Calculated properties

- CaInSn (space group P63/mmc): r²SCAN cell volume per atom 27 Å³ per atom
- LaI<sub>3</sub>, nanosheet: HSE06 electron affinity χ 3.5 eV
- orthorhombic Ca<sub>2</sub>MnO<sub>3</sub> (space group Immm): LMBJ net spin moment 0.0 μB per atom
- hexagonal Mg<sub>2</sub>LaSmCu<sub>4</sub> (space group P-6m2), +1% uniaxial strain along [0001]: PBEsol cell volume per atom 20 Å³ per atom
- tetragonal Zn<sub>2</sub>B<sub>2</sub>SiO<sub>7</sub> (space group P-42<sub>1</sub>m): PBEsol (remark: doubtful) directionally averaged hole effective mass (harmonic mean) 8.045 m₀
- CrCl2 (space group Cmc21): HSE06+D3 (remark: not the ground state) net spin moment 1.3 μB per atom
- trigonal Cd<sub>2</sub>PbSe<sub>2</sub>Te (space group P3m1): MGGAC directionally averaged hole effective mass (harmonic mean) 0.527 m₀, median ħω of optical transitions 4.706 eV
- rhombohedral K<sub>5</sub>CuAs<sub>2</sub> (space group R-3m): PBEsol K<sub>0</sub> 19 GPa